formula & symmetry & system & method & remark & result \\
\hline
Hf4VC5 & I4/mmm & neutral Hf vacancy (site 2 of 2), 50-atom cell, from the pure elements & r2SCAN+SOC & doubtful: it includes the strain energy of another functional's geometry & defect formation energy 8.56 eV \\
Ta$_{5}$Au & Cmmm & - & DFT (LDA) & - & density of states within about 0.4 eV of the Fermi level 0.919 states/eV per atom \\
In$_{6}$P$_{2}$As$_{3}$Sb & P3m1 & substitutional Sn impurity at the P site (site 1 of 2), substitution level 1/6 & DFT (r2SCAN) & - & lattice constant a 4.037 Å; lattice constant c 20.00 Å; mean distance from the doped site to its 6 nearest neighbours 3.005 Å; change in volume per atom 1.842 % \\
Ni11SbGe4S16 & I-4m2 & - & DFT (r2SCAN) & - & density of states within about 0.4 eV of the Fermi level 0.726 states/eV per atom \\
Rh2Pt & Pnma & neutral Rh-on-Pt antisite, 24-atom cell, Rh-rich & DFT (PBEsol) & - & defect formation energy -0.01 eV \\
BaMgAgGa & R3m & neutral Ba interstitial, 32-atom supercell & DFT (r2SCAN) & doubtful & density of states within about 0.4 eV of the Fermi level 0.583 states/eV per atom \\
Nb$_{2}$RhAl$_{3}$ & P6$_{3}$/mmc & (10$\bar{1}$0) face, 9.0-Å-thick slab & HSE12 & - & density of states within about 0.2 eV of the Fermi level 0.314 states/eV per atom \\
1T-hafnium(IV) sulfide & - & substitutional Si impurity at the S site, substitution level 1/18 & DFT (LDA) & doubtful & net spin moment of the cell 0.500 μB; largest spin moment on one atom 0.242 μB \\
Y$_{3}$PTe$_{2}$ & P$\bar{3}$m1 & (10$\bar{1}$0) face, 10.7-Å-thick slab & r2SCAN+SOC & - & work function 3.45 eV \\
HfZr4CN4 & Imm2 & (010) surface, 6.8 Å film & DFT (PBEsol) & doubtful & density of states within about 0.2 eV of the Fermi level 0.223 states/eV per atom \\
SrCu$_{3}$Si$_{2}$ & P6$_{3}$/mmc & substitutional Ge impurity at the Si site, substitution level 1/12 & WC & doubtful: it includes the strain energy of another functional's geometry & substitution energy 0.00 eV \\
CuZnAs & F$\bar{4}$3m & (110) face, 6.1-Å-thick slab & DFT (LDA) & - & work function 4.90 eV \\
MnAg$_{3}$Se$_{4}$ & I$\bar{4}$2m & (100) face, 8.8-Å-thick slab & AM05 & - & work function 5.26 eV \\
Y5Sc3P8 & R-3m & - & DFT (r2SCAN) & - & elastic constant C44 75.61 GPa; Poisson's ratio (Hill average) 0.217; longitudinal speed of sound in a polycrystal 6.687 km/s; transverse speed of sound in a polycrystal 4.019 km/s; elastic Debye temperature 476.6 K \\
InGaPAs & P2221 & Sb substituting for As, 1 in 8 & DFT (PBEsol) & - & substitution energy 0.57 eV \\
CaTiO3 & R-3 & neutral O interstitial, 40-atom cell, from the pure elements & rSCAN & doubtful: it includes the strain energy of another functional's geometry & defect formation energy 1.13 eV \\
In2Ga2AlSb5 & I-4m2 & (100) surface, 8.9 Å film & DFT (PBEsol) & - & surface energy 0.50 J/m² \\
Ti$_{2}$In & I4/mmm & substitutional Ag impurity at the In site, substitution level 1/9 & DFT (PBEsol) & - & density of states within about 0.4 eV of the Fermi level 0.960 states/eV per atom \\
BaAl$_{2}$S$_{2}$Se$_{2}$ & Cccm & - & LMBJ & - & mean electron mass 0.64 electron masses \\
ordered Cd$_{0.6}$Zn$_{0.4}$Te & I$\bar{4}$m2 & - & DFT (r2SCAN) & - & hole mass (harmonic mean over directions) 0.220 m_e \\
BaZnO$_{2}$ (barium zinc oxide) & P3$_{1}$21 & - & DFT (PBEsol) & - & bulk modulus 93 GPa \\
Mn$_{5}$Ge & Cmmm & (100) face, 3.7-Å-thick slab & optB86b-vdW+SOC & doubtful & net moment 1.22 μB per atom \\
MoReS3Se & Cm & - & r2SCAN+D3(BJ) & - & mean spacing of the layers 6.266 Å \\
ZnWO4 & P2/c & Sn substituting for Zn, 1 in 4 & MS0 & - & calculated widest gap near the Fermi level 1.663 eV; calculated gap between filled and empty levels 1.393 eV \\